Computed values

Within PBEsol against the same structure relaxed again, Bi2O3 in P63mc (compare: structure) is found to have an energy in PBEsol above the lower structure in its try's report of 39 meV per atom.